First-principles data

Within HSE, zinc in an interstitial position in monoclinic InAl7N8 (No. 8) (ordered alloy) (remark: a lower state may be missing; the host's gap may be too narrow; this method missed its lab check) is found to have a transition level above valence band (+2/0) of 3.77 eV and a transition level below conduction band (+2/0) of 0.78 eV.
Within r2SCAN+rVV10 with HSE06 band edges + a hydrogenic model with r2SCAN's band mass, an antimony-on-tellurium substitution in rhombohedral germanium telluride (remark: spin-orbit coupling matters here, and is left out; this method missed its lab check) is found to have a transition level above valence band (0/-1) of 0.00 eV and a transition level below conduction band (0/-1) of 0.72 eV.
Iodine at a substitutional site in trigonal tellurium was studied in r2SCAN+rVV10 with HSE06 band edges + a hydrogenic model with r2SCAN's band mass (remark: an unsure finite-size correction; spin-orbit coupling matters here, and is left out; this method missed its lab check), where its transition level above valence band (+1/0) equals 0.61 eV and its transition level below conduction band (+1/0) equals 0.00 eV.
Within r²SCAN, O interstitial in amorphous In-Zn-O (In:Zn = 5:1) (at a site where it rests at charge 0 as a peroxide ion, with O bonded to Zn at 1.98 Å, Zn at 2.05 Å, In at 2.22 Å, and O bonded to Zn at 2.01 Å, In at 2.42 Å, In at 2.44 Å) (remark: a learned potential made the glass; not checked against measurements, and a related check on crystals missed; one site in one model; includes a lasting rearrangement of the glass) is found to have a transition level above valence band (0/-2) of 0.52 eV.